DFT results

the study of adsorption in HSE06 (starting from r2SCAN+rVV10's structures) predicts that ZnIn₂SnN₄ (010) [Pmn2₁] has an adsorption energy of S by HSE06 of -0.39 eV.
the study of adsorption in HSE06 (starting from r2SCAN's structures) predicts that IrPd₁₁Au₄Sn₁₂Sb₄ (100) [Cm] (remark: on one of two sides that nearly tie) has an adsorption energy of S by HSE06 of -0.29 eV and an adsorption energy of H less that of S by HSE06 of -0.14 eV.
the study of adsorption in HSE06 (starting from r2SCAN's structures) predicts that Pd₄Pb (0001) [R3̄m] has an adsorption energy of S by HSE06 of -0.83 eV.
the study of adsorption in HSE06 (starting from r2SCAN's structures) gives the (111) surface of Ba2Si [Fm-3m] an adsorption energy of S by HSE06 of -2.42 eV.
the study of adsorption in HSE06 (starting from r2SCAN's structures) gives epsilon1-Cu₃Ge (010) [Pmmn] an adsorption energy of S by HSE06 of -0.42 eV.